Calculated properties

compound; symmetry; case; theory; remark; result
Cd2Zn2S3Te; R3m; -; MACE-MPA-0 (machine-learned potential); without LO-TO splitting; highest zone-center phonon frequency 298 cm-1
TiVRhGa; F-43m; -; DFT (LDA); -; "density of states within about 0.4 eV of the Fermi level 0.575 states/eV per atom; spin polarisation near the Fermi level -32.33 %; largest spin moment on one atom 2.067 μB"
ZrPt; Pmma; -; PET-OMat-S (machine-learned potential); without LO-TO splitting; highest zone-center phonon frequency 191 cm-1
SbNO; Cc; ε_biax = +1% in the (001) plane, all other strains zero; BEEF-vdW; -; lowest optical phonon at the zone centre (negative if imaginary) 126.0 cm⁻¹